Formula, Symmetry, Case, Theory, Remark, Result
CdGeCl6, R-3, -, mBEEF, -, average electron effective mass 0.59 m0
Mn-Pt-Cu compound Mn2PtCu8, C2/m, -, PET-OMat-S (machine-learned potential), not the ground state, bulk modulus K 135 GPa
Ba-Al-In compound Ba3Al2In4, C2/m, -, DFT-PBEsol, -, mass per unit volume 5.511 g cm⁻³; avg. NN distance rNN 3.035 angstrom; a-axis length 12.09 angstrom; b-axis length 4.994 angstrom; unit cell dimension c 9.575 angstrom; conventional unit-cell parameter β 105.4 deg
Ag2BiGaSe4 (silver bismuth gallium selenide), C2/m, -, rMS-RPBEl, -, D(E) averaged from about 0.2 eV below to about 0.2 eV above EF 0.170 states/eV per atom
Pd-Co-Pt-Ni compound PdCo2Pt5Ni2, P2/m, -2% uniaxial strain along [100], DFT (r2SCAN), -, a-axis length 4.518 angstrom; b-axis length 2.725 angstrom; unit cell dimension c 11.06 angstrom; mass per unit volume 16.14 g cm⁻³; avg. NN distance rNN 2.609 angstrom; minimum distance from Ni to its nearest neighbors 2.609 angstrom
Zn2CdPb4STe6, Cm, on the lattice of Zn2CdHg4STe6, DFT (r2SCAN), -, computed band gap 0.70 eV
Ga4Al2N5P, Cm, -, SevenNet-l3i5 (machine-learned potential), -, lowest zone-centre optic mode frequency (negative when imaginary) 112.7 cm⁻¹
HfWB2 (hafnium tungsten boride), Amm2, -, PET-OMat-S (machine-learned potential), -, lowest zone-centre optic mode frequency (negative when imaginary) 153.9 cm⁻¹
Sc-Pt-Co compound ScPtCo2, P4/mmm, spins parallel, DFT-PBEsol, -, a-axis length 3.766 angstrom; unit cell dimension c 3.797 angstrom; mass per unit volume 11.04 g cm⁻³; avg. NN distance rNN 2.663 angstrom
PbV2O6, P-31m, -, MACE-MPA-0 (machine-learned potential), -, lowest zone-centre optic mode frequency (negative when imaginary) -169.1 cm⁻¹
ScHTeSe, Cmc21, -, MACE-MPA-0+D3(BJ) (machine-learned potential), doubtful: it relaxed to a cell whose proportions differ from the given one's by over 8%; without LO-TO splitting, highest Γ-point phonon frequency 1826 cm⁻¹
Sc-Pt-In compound Sc4Pt3In, R-3m, -, DFT-PBEsol, -, bulk modulus K 127 GPa
CsHF2, P6_3/mmc, -, TASK, -, average electron effective mass 0.62 m0
ScTa5, Cmmm, at 1 GPa, hybrid DFT (HSE06), doubtful: it includes the strain energy of another functional's geometry, enthalpy with the Cm phase taken as zero -50.27 meV atom⁻¹
Bi6S2Te7, C2/m, -, HSE06+D3(BJ), -, computed smallest direct gap 0.801 eV
InPtSi (indium platinum silicide), Pnma, -, DFT-PBEsol, -, formation energy -0.35 eV per atom
CrPt2Ni, I-4m2, -, DFT-PBEsol, -, computed band gap 0.00 eV
Al-Mn compound AlMn, P4/mmm, "+2.4% biaxial strain in the (001) plane, other dimensions held", PET-OMat-S (machine-learned potential), not the ground state; doubtful: it relaxed to a cell whose proportions differ from the given one's by over 8%, energy relative to the unstrained structure 16.08 meV atom⁻¹; mean in-plane normal stress in the tension-positive convention 7.589 GPa
Hf2CrIr2CuGa2, P-4m2, -, DFT (r2SCAN), -, magnetization M 0.37 μ_B/atom
TaNb2WSe8, Pmm2, -, rVV10, -, lowest zone-centre optic mode frequency (negative when imaginary) 17.06 cm⁻¹
InGa3BAs5, R3m, -, DFT (r2SCAN), -, a-axis length 3.955 angstrom; unit cell dimension c 48.89 angstrom; mass per unit volume 5.335 g cm⁻³; avg. NN distance rNN 2.365 angstrom; minimum distance from Ga to its nearest neighbors 2.429 angstrom; maximum distance from Ga to its first-shell neighbors 2.450 angstrom
PbSnGePAs, P1, -, hybrid DFT (HSE06), -, formation energy 0.05 eV per atom
ordered Ba0.5Sr0.5SO4, P-3m1, -, hybrid DFT (HSE06), -, computed band gap 6.81 eV
ordered Ti2IrSi1.5Ge0.5, Amm2, -, LAK, -, D(E) averaged from about 0.2 eV below to about 0.2 eV above EF 0.457 states/eV per atom